Simulation summary

crystal & symmetry & system & functional & remark & result \\
\hline
Hf3Cr3AsP2 & P-62m, no. 189 & - & MACE-MPA-0 (machine-learned potential) & - & modulus of rigidity (Hill average) 75.40 GPa; isotropic Young's modulus in the Voigt–Reuss–Hill (VRH) scheme 197.6 GPa; elastic stiffness coefficient c11 275.2 GPa; elastic stiffness coefficient c12 117.7 GPa; elastic stiffness coefficient c13 145.4 GPa; elastic stiffness coefficient c33 205.8 GPa \\
Sn4GeSi9 & Cm & neutral O interstitial, 42-atom cell, from the pure elements & PBEsol & doubtful: a reported test of magnetic order or of stability may not show what is said of it & E_f -2.95 eV \\
Ag3BiSe4 & C2/m, no. 12 & S_Se center (next to 4 Ag and 2 Bi), 1 of 16 replaced & r2SCAN & - & ΔE_sub 0.09 eV \\
Ga4BP5 & R3m, no. 160 & - & r2SCAN & - & cell length a 3.737 Å; c 46.00 Å \\
Ru5Pt4(100) surface & I4/mmm, no. 139 & 8.1 Å thick film & optB88-vdW & - & density of states N(E) averaged over approximately E_F ± 0.2 eV 1.221 states/eV per atom \\
Re2SSe3 & P-1, no. 2 & sheet, 1L nanosheet & r²SCAN+D3(BJ)-ATM+SOC & doubtful: it includes the strain energy of another functional's geometry & E_form -0.46 eV/atom \\
BaPdSbO6 & P312 & - & MACE-MPA-0 (machine-learned potential) & - & elastic stiffness coefficient c44 26.89 GPa; Hill-averaged Poisson ratio 0.332; longitudinal wave velocity of the polycrystalline aggregate 4.806 km/s; polycrystalline transverse sound velocity 2.410 km/s; Debye temperature from elastic constants 317.9 K \\
ZrTi5Sn2 & Pmm2 & - & BEEF-vdW & - & volume 18.9 Å³/atom \\
Sc5Pd4Au & P4/mmm, no. 123 & Va_Pd^{0} center (site 1 of 2), 40 atoms per supercell, pure elements as reference & PET-MAD-S 1.6 (machine-learned potential) & - & E_f 2.52 eV \\
tetragonal germanium monophosphide(110) surface & - & 10.0 Å thick film & BEEF-vdW & doubtful: it includes the strain energy of another functional's geometry & surface energy σ 0.53 J/m² \\
Ag15InSn4 & P4/mmm & neutral O interstitial, 40-atom cell, from the pure elements & PBEsol & doubtful & E_f -0.22 eV \\
Ti4RuNi3 & P4/mmm, no. 123 & Co_Ni center (site 2 of 3), 1 of 12 replaced & GAM & - & density of states N(E) averaged over approximately E_F ± 0.4 eV 1.244 states/eV per atom; near-E_F spin polarization 1.45 %; total magnetization of the cell 0.965 μ_B; highest spin magnetic moment among all atomic sites 1.323 μ_B \\